Computed values

| Compound | Space group | Case | Method | Remark | Result |
|---|---|---|---|---|---|
| TiCrC | R3m | - | PBEsol | - | density of states within about 0.2 eV of the Fermi level 0.832 states/eV per atom; mean Fermi velocity 2.383 10⁵ m/s; Drude plasma energy (mean over directions) 3.506 eV; Drude plasma energy (in the basal plane) 3.492 eV; Drude plasma energy (along c) 3.534 eV; resistivity times mean free path, ρλ (mean over directions) 11.16 10⁻¹⁶ Ω m² |
| WN (tungsten mononitride) | No. 194 | -3% isotropic strain within the (0001) plane | PBEsol | - | density of states within about 0.2 eV of the Fermi level 0.329 states/eV per atom; energy relative to the unstrained cell 50.89 meV/atom; mean in-plane stress, positive in tension -28.34 GPa |
| RhMnTi2 | No. 123 | - | PBEsol | doubtful | density of states within about 0.2 eV of the Fermi level 0.251 states/eV per atom |
| Mo3WN4 | No. 12 | +0.75% isotropic strain within the (001) plane | PBE | - | density of states within about 0.2 eV of the Fermi level 0.476 states/eV per atom; energy relative to the unstrained cell 2.622 meV/atom; mean in-plane stress, positive in tension 5.478 GPa |
| TaAl2 | No. 191 | - | r2SCAN | - | density of states within about 0.2 eV of the Fermi level 0.637 states/eV per atom; mean Fermi velocity 4.075 10⁵ m/s |
| Pb4C3Ge | No. 38 | - | revPBE+D3(BJ) | - | density of states within about 0.2 eV of the Fermi level 0.163 states/eV per atom |
| WP | I41md | - | rev-vdW-DF2 | - | density of states within about 0.2 eV of the Fermi level 0.538 states/eV per atom; mean Fermi velocity 4.715 10⁵ m/s |
| VTaS5 | No. 6 | 5 GPa | PBE | - | density of states within about 0.2 eV of the Fermi level 0.397 states/eV per atom |